Computed values

- ErNb3C4 [P2/c]: r2SCAN meta-GGA relative spread of the superconducting gap Δ_k across the Fermi surface in r2SCAN 17 %, r2SCAN superconducting coherence length in the clean limit 22 nm, clean-limit London penetration depth (r2SCAN) 63 nm, λ_ep⟨(ħω)²⟩ with the r²SCAN functional 1324 meV², r2SCAN logarithmically averaged phonon energy ħω_log 22.4 meV, J_d (clean limit) 114 MA/cm²
- YRh3H [Pm-3m]: r2SCAN meta-GGA relative spread of the superconducting gap Δ_k across the Fermi surface in r2SCAN 171 %, r2SCAN superconducting coherence length in the clean limit 207 nm, clean-limit London penetration depth (r2SCAN) 43 nm, λ_ep⟨(ħω)²⟩ with the r²SCAN functional 417 meV², logarithmic average phonon frequency ω_log 21.8 meV